{"formula": "fluorinated anatase TiO₂(101) at an F density of 10.3 per nm²", "case": "reaction Ti(acac)* + 3 F* → Ti vacancy + TiF3(acac)(g) at a top Ti atom (originally bonded to 4 O and 2 F), in-plane supercell area: 1.16 nm2", "xc": "RPBE//r2SCAN+rVV10", "remark": "not checked against measurements", "energy to desorb the etch product [eV]": 0.66}
{"formula": "a-InGaZnO (In:Ga:Zn = 5:1:6)", "case": "O atom (bonded to 1 In and 3 Zn; 3.47 Å from the defect) at interstitial H (charge -1; as H on metal; nearest metals Zn at 1.7 Å, Zn at 1.8 Å, Zn at 2.7 Å, Zn at 3.1 Å and Zn at 3.2 Å)", "xc": "LAK on r2SCAN geometries", "remark": "such values missed their lab check; a learned potential made the glass; usually not the lowest form at this charge", "nuclear quadrupole coupling constant C_Q of ¹⁷O [MHz]": -2.74}
{"formula": "RuAl", "sg": "Pm-3m", "case": "under a constant hydrostatic tension of 2 GPa, in tension along [111], other stresses relaxed, stress and strain counted from the hydrostatic state", "xc": "r²SCAN", "remark": "run without spin, though a magnetic state lies lower at the highest stress; past the first instability in r2SCAN", "frequency of the softest non-translational phonon mode in a small supercell under 15% tensile strain (negative values denote imaginary modes) [THz]": -1.51}
{"formula": "SiCl2CH3 adsorbed on Si-terminated ZrSi2(021) (axes c < a < b)", "xc": "RPBE//rev-vdW-DF2", "remark": "the same calculation in rev-vdW-DF2 missed its lab check", "reaction energy of formation from gaseous CH₄, SiH₄, HCl and H₂ [eV]": -1.46}